1. Ba2Cu2O5 [Pna21]: r²SCAN vibrational Helmholtz free energy at 50 K 56 meV per atom, vibrational Helmholtz free energy at 100 K 53 meV per atom, vibrational Helmholtz free energy at 200 K 40 meV per atom, vibrational Helmholtz free energy at 298 K 18 meV per atom, vibrational Helmholtz free energy at 600 K -87 meV per atom, vibrational Helmholtz free energy at 1000 K -282 meV per atom
2. CoNbO4 (cobalt niobium oxide) [#12]: r²SCAN+U vibrational Helmholtz free energy at 50 K 80 meV per atom, vibrational Helmholtz free energy at 100 K 79 meV per atom, vibrational Helmholtz free energy at 200 K 73 meV per atom, vibrational Helmholtz free energy at 298 K 61 meV per atom, vibrational Helmholtz free energy at 600 K -10 meV per atom, vibrational Helmholtz free energy at 1000 K -158 meV per atom
3. 2H-niobium disulfide: r²SCAN+rVV10 vibrational Helmholtz free energy at 50 K 47 meV per atom, vibrational Helmholtz free energy at 100 K 45 meV per atom, vibrational Helmholtz free energy at 200 K 33 meV per atom, vibrational Helmholtz free energy at 298 K 12 meV per atom, vibrational Helmholtz free energy at 600 K -91 meV per atom, vibrational Helmholtz free energy at 1000 K -287 meV per atom
4. Cs3MnF7 [P4/mbm]: r²SCAN+U vibrational Helmholtz free energy at 50 K 41 meV per atom, vibrational Helmholtz free energy at 100 K 35 meV per atom, vibrational Helmholtz free energy at 200 K 13 meV per atom, vibrational Helmholtz free energy at 298 K -18 meV per atom, vibrational Helmholtz free energy at 600 K -154 meV per atom, vibrational Helmholtz free energy at 1000 K -393 meV per atom
5. ZnCoF6 (zinc cobalt fluoride) [#148]: r²SCAN+U vibrational Helmholtz free energy at 50 K 59 meV per atom, vibrational Helmholtz free energy at 100 K 57 meV per atom, vibrational Helmholtz free energy at 200 K 47 meV per atom, vibrational Helmholtz free energy at 298 K 28 meV per atom, vibrational Helmholtz free energy at 600 K -65 meV per atom, vibrational Helmholtz free energy at 1000 K -246 meV per atom
6. ZrMoP (zirconium molybdenum phosphide) [#189]: r²SCAN vibrational Helmholtz free energy at 50 K 44 meV per atom, vibrational Helmholtz free energy at 100 K 42 meV per atom, vibrational Helmholtz free energy at 200 K 31 meV per atom, vibrational Helmholtz free energy at 298 K 10 meV per atom, vibrational Helmholtz free energy at 600 K -96 meV per atom, vibrational Helmholtz free energy at 1000 K -295 meV per atom
7. BaMg5Sb4 (barium magnesium antimonide) [#164]: r²SCAN+rVV10 vibrational Helmholtz free energy at 50 K 27 meV per atom, vibrational Helmholtz free energy at 100 K 21 meV per atom, vibrational Helmholtz free energy at 200 K -2 meV per atom, vibrational Helmholtz free energy at 298 K -35 meV per atom, vibrational Helmholtz free energy at 600 K -183 meV per atom, vibrational Helmholtz free energy at 1000 K -438 meV per atom
8. Sr7Mn4O15 [P21/c]: r²SCAN+U vibrational Helmholtz free energy at 50 K 60 meV per atom, vibrational Helmholtz free energy at 100 K 58 meV per atom, vibrational Helmholtz free energy at 200 K 48 meV per atom, vibrational Helmholtz free energy at 298 K 30 meV per atom, vibrational Helmholtz free energy at 600 K -64 meV per atom, vibrational Helmholtz free energy at 1000 K -244 meV per atom